{"compound": "PbGeO3", "space_group": "R-3", "method": "phonons at Γ and the response to a field (r2SCAN+rVV10)", "low-frequency dielectric constant used as input to AMSET": 9.8, "effective polar optical phonon energy ħω_po [meV]": 62}
{"compound": "GeMgNa2Te4", "space_group": "I-42m, No. 121", "method": "phonons at Γ and the response to a field (r2SCAN+rVV10)", "low-frequency dielectric constant used as input to AMSET": 15.2, "effective polar optical phonon energy ħω_po [meV]": 18}
{"compound": "lead metastannate", "space_group": "R-3, No. 148", "method": "phonons at Γ and the response to a field (r2SCAN+rVV10)", "low-frequency dielectric constant used as input to AMSET": 10.6, "effective polar optical phonon energy ħω_po [meV]": 54}
{"compound": "Sb2Se3", "space_group": "Pnma", "method": "phonons at Γ and the response to a field (r2SCAN+rVV10)", "low-frequency dielectric constant used as input to AMSET": 72.2, "effective polar optical phonon energy ħω_po [meV]": 18}
{"compound": "La2O4Zn", "space_group": "Pnma, No. 62", "method": "phonons at Γ and the response to a field (r2SCAN)", "low-frequency dielectric constant used as input to AMSET": 14.7, "effective polar optical phonon energy ħω_po [meV]": 57}
{"compound": "ordered Mg0.25Zn0.75Te", "space_group": "I-42m, No. 121", "method": "phonons at Γ and the response to a field (r2SCAN+rVV10)", "low-frequency dielectric constant used as input to AMSET": 9.5, "effective polar optical phonon energy ħω_po [meV]": 27}
{"compound": "Be2S3Zn", "space_group": "Fdd2, No. 43", "method": "phonons at Γ and the response to a field (r2SCAN+rVV10)", "low-frequency dielectric constant used as input to AMSET": 7.7, "effective polar optical phonon energy ħω_po [meV]": 58}
{"compound": "BaLu2O4", "space_group": "Pnma, No. 62", "method": "phonons at Γ and the response to a field (r2SCAN)", "low-frequency dielectric constant used as input to AMSET": 17.4, "effective polar optical phonon energy ħω_po [meV]": 63}